First-principles data

| formula | symmetry | system | theory | theoretical bandgap energy [eV] |
|---|---|---|---|---|
| V₃PdCu(110) surface | I4mm | film thickness 4.2 Å | HSEsol | 0.00 |
| SbTeSe | C2/m | - | HSE | 0.55 |